MACE-MPA-0 (machine-learned potential) predicts that MgBeAsH in P3m1 (remark: without LO-TO splitting) has a top zone-centre optical mode of 1528 cm⁻¹.
DFT (PBEsol) gives Sr₅TeSe₄ in I4/mmm (at 1 GPa) (remark: without LO-TO splitting) a top zone-centre optical mode of 181 cm⁻¹.